Within LAK on r²SCAN geometries, SiGe:Zn (F-43m, N_Zn = 7.3×10²⁰ cm⁻³, 3.12% of Si sites) (ordered alloy, periodically repeated neutral dopants, lattice constants fixed at the undoped r2SCAN values, no SOC) (remark: not checked against measurements) is found to have a free holes per dopant of 2. Within LAK on r²SCAN geometries, AlP:C (F-43m, N_C = 7.6×10²⁰ cm⁻³, 3.12% of P sites) (without spin-orbit coupling, periodic arrangement of neutral dopant atoms, undoped bulk r2SCAN cell dimensions) (remark: not checked against measurements) is found to have a free holes per dopant of 1. GaAlAs2 (P-4m2) with Be on 3.12% of the Ga sites (3.4×10²⁰ cm⁻³) (ordered alloy, periodic array of neutral dopants, at the undoped r2SCAN lattice, no spin-orbit coupling) was studied in r²SCAN (remark: not checked against measurements), where its free holes per dopant equals 1. Within r²SCAN, crystalline GaAlAs2 (P-4m2) with 3.4×10²⁰ cm⁻³ of C impurities at 1.56% As-site occupancy (ordered alloy, periodically repeated neutral dopants, lattice constants fixed at the undoped r2SCAN values, no SOC) (remark: not checked against measurements) is found to have a free holes per dopant of 1.